DFT results

ordered AlP₀.₅As₀.₅ (112̄0) surface [P6̄m2], film 10.9 angstroms in thickness by PBEsol -> electron work function 5.5 eV
NPdTi₂ (112̄0) surface [R3̄m], film 7.3 angstroms in thickness by PBEsol -> electron work function 3.6 eV
nickel selenide [R3̄m], two-dimensional (2D) nanosheet, thickness 1 layer by OFR2 -> electron work function 4.7 eV
Ag₃Sn (100) surface [Imm2], film 7.8 angstroms in thickness by PBEsol -> electron work function 4.1 eV
CeSbTe, thin (001)-oriented layer, roughly 9 Å in thickness, outermost Te sites occupied by S by r²SCAN -> electron work function 4.5 eV
Ni₅Pd₇, thin (100)-oriented layer, slab thickness of about 11 Å by LDA -> electron work function 5.2 eV
Ag₂Cu₄Ni (112̄0) surface [R3m], film 4.0 angstroms in thickness by WC -> electron work function 4.3 eV
PdNi3 [C2/m], (010) surface, 6.4 Å film by PBEsol -> electron work function 4.7 eV
AlCuNi (110) surface [I4mm], film 10.3 angstroms in thickness by PBEsol -> electron work function 4.9 eV
Cr₃Pd₂, thin (110)-oriented layer, roughly 8 Å in thickness, outermost Cr sites occupied by V by PBEsol -> electron work function 4.9 eV
AlN₂SiTi₄ (112̄0) surface [P6̄m2], film 7.4 angstroms in thickness by PBEsol -> electron work function 3.4 eV
HfPdSb (010) surface [Pnma], film 4.4 angstroms in thickness by MS-PBEl -> electron work function 4.1 eV